Simulation summary

H2* → 2 H* on Al/Ni-terminated NiAl(110) with 8.5 CH3 per nm² preadsorbed, 0.94 nm² cell | harmonic transition-state theory on r2SCAN+rVV10//rev-vdW-DF2 (remark: the same calculation in rev-vdW-DF2 missed its lab check on clean surfaces' barriers; DFT didn't follow the whole path) | log10 of the forward rate constant in s⁻¹ (200 °C): 0.6 | log10 of the forward rate constant in s⁻¹ (300 °C): 2.3 | log10 of the forward rate constant in s⁻¹ (400 °C): 3.4 | log10 of the backward rate constant in s⁻¹ (300 °C, per site at unit coverages): 1.2 | log10 of the reaction probability per collision from the gas (300 °C, if the layer doesn't block it): -9.5
a free-standing (101) film of 6 cation layers cut from anatase (I41/amd) TiO2, 2×1 cell, bare, doped with 1 Ce for Ti per 39 Å² cell, dopants in the middle layers | one-shot HSE06 on r2SCAN+rVV10 orbitals and geometries (remark: not checked against measurements) | solution energy (taking up fluorite CeO2 and giving off rutile TiO2): 1.870 eV per Ce